Computed values

Within vdW-DF2, EtSH/Ru(10-10) (clean surface) (coverage 1.09 × 10¹⁴ cm⁻², molecular state) (remark: at best metastable, as a reacted form is lower in r2SCAN+rVV10) is found to have a shortest interfacial S-Ru bond, adsorbate S to substrate Ru of 2.42 angstrom.